DFT results

crystal & symmetry & functional & volume [Å3/atom] \\
\hline
Cs2CdSeS & Ima2 & DFT-PBEsol & 35.6 \\
Ru3TiAl2 & P-3m1 & AM05 & 13.5 \\
PdCu4In & F-43m & SevenNet-0 (machine-learned potential) & 13.9 \\
Cl$_2$PtS$_2$ & C2/m & PET-OMAD-S+D3(BJ) (machine-learned potential) & 19.2 \\